DFT results

We ran r²SCAN on a Si vacancy (VSi) in hexagonal TaSi2 [No. 180] (remark: this method missed its lab check on diffusion in compounds) and found that its effective formation energy (stoichiometric crystal at 300 °C) is 2.00 eV.

When diffusion of La-site B via La vacancies in hexagonal La2O3 (path: the lowest for long-range travel within one plane, charge -3) is calculated with r²SCAN (remark: a rival form or path lies close; not checked against measurements), the migration barrier at a hydrostatic volume change of -1.5% is 1.464 eV, the migration barrier at a hydrostatic volume change of +1.5% is 1.513 eV and the migration barrier at +1% strain under uniaxial stress along [100] in the most favourable orientation is 1.553 eV.

When MoCl5 adsorbed on a full inhibitor layer of pivalic acid (bound by tBuCOOH + OH* → C5H9O2* + H2O; 2.8 per nm²) on amorphous SiO2 with 4.1 OH per nm² (1.45 nm² cell) is calculated with transition-state theory on r2SCAN+rVV10 (remark: not checked against measurements; one patch of a glass that a learned potential made; the slab has a lower form; with estimated vibrations), the Arrhenius activation energy of molecular desorption (400 °C) is 0.86 eV, the log10 of the prefactor of molecular desorption in s⁻¹ (400 °C) is 17.6, the log10 of the rate constant of molecular desorption in s⁻¹ (250 °C) is 9.2, the log10 of the rate constant of molecular desorption in s⁻¹ (400 °C) is 11.1 and the log10 of the rate constant of molecular desorption in s⁻¹ (550 °C) is 12.3.

We ran r2SCAN+rVV10 on the reaction Hf(MeCp)2Me(OMe) → Hf(MeCp)2(OMe)* + Me* (Hf(MeCp)2Me(OMe) = methoxo(methyl)bis(methylcyclopentadienyl)hafnium) at a full inhibitor layer of acetylacetone (enol) (bound by Hacac → C5H7O2* + ½ H2; 2.5 per nm²) on clean (0001) facet of Ru (supercell area of 1.57 nm²) (remark: not checked against measurements; from a constrained structure, not a true saddle) and found that its transition-state energy (relative to the separated reactants) is -0.03 eV, its activation barrier (from the adsorbed state) is 0.98 eV and its shift of the transition-state energy by the inhibitor (inhibited less uninhibited surface, each at its best site) is 1.68 eV.

We ran r2SCAN on r2SCAN+rVV10 geometries on an unsupported (-111) nanosheet comprising 5 cationic layers of m-HfO2 (P21/c) (with 1 adsorbed HCl per face in a 44 Å² surface unit cell) (remark: not checked against measurements; sensitive to the arrangement of H) and found that its magnitude of the difference between its faces' vacuum levels is 0.00 eV.

We ran RPBE on the 42° asymmetrical (0 0 -1)/(0 2 -3) grain boundary of TiSi (FeB structure) (remark: not checked against measurements) and found that its grain boundary energy is 1.39 J/m².

We ran r²SCAN on a Zn atom (bonded to 3 O; 3.67 Å from the defect) at an O vacancy (charge +2; the missing O was bonded to 3 In; nearest metals In at 2.2 Å, In at 2.3 Å, In at 2.6 Å, Ga at 3.3 Å and Zn at 3.7 Å) in amorphous InGaZnO4 of low density (4.75 g/cm³) (remark: such values missed their lab check; a learned potential made the glass; includes a lasting rearrangement of the glass) and found that its quadrupole coupling C_Q of ⁶⁷Zn is 51.6 MHz and its field-gradient asymmetry η is 0.68.

We ran r2SCAN ΔSCF on r2SCAN+rVV10 geometries on a P atom (bonded to 3 H, and to Cu of the surface) of intact adsorbed PH3 on uncovered (111) face of copper (1.14 nm⁻² coverage) (remark: its lab check passed, but had no case like this) and found that its core-level P 2p3/2 binding energy (from the Fermi level, calibrated to one measured line) is 131.02 eV.

We ran r2SCAN+rVV10 on a Si dangling bond back-bonded to three C atoms near the interface of SiO2 on the polar (0001) and (000-1) faces of 4H-SiC (0.8 Å into the 4H-SiC from interface 1, the Si face, (0001), of 4H-SiC against SiO2, total charge 0, reaction: Si• + HCl → Si-Cl + H) (remark: one path at one site in one model; the released atom ends up bonded, not free; the reactants have a lower arrangement; not checked against measurements) and found that its forward barrier is 1.34 eV and its reaction energy (final less initial state) is -1.06 eV.

We ran CCSD(T)//ωB97X-D3(BJ) on the gas-phase dissociative ionization e⁻ + AsHMe2 → AsHMe⁺ + CH3 + 2 e⁻ (remark: not checked against measurements) and found that its thermochemical threshold energy at 0 K is 11.18 eV.

We ran rev-vdW-DF2 on atomic O adsorbed on Si-terminated ZrSi2(021) (axes c < a < b) and found that its net Bader charge on the adsorbate is -1.45 e, its work function change on adsorption (one adsorbate per 0.92 nm²) is 0.01 eV and its highest harmonic wavenumber of the adsorbate is 580 cm-1.

When an N dangling bond (backed by two Si) near the interface of nitrided SiO2 on Si0.75Ge0.25(110) strained to Si (0.3 Å into the amorphous SiO2 from interface 2, total charge 0, reaction: N-H → bare N + H in a nearby bond) is calculated with HSE06 + transition-state theory with a kT/h prefactor (remark: one path at one site in one model; the bonds that change differ from those named; not checked against measurements), the log10 of the zero-point-corrected forward rate per second (at 125 °C) is -25.3 and the log10 of the zero-point-corrected forward rate per second (at 400 °C) is -9.5.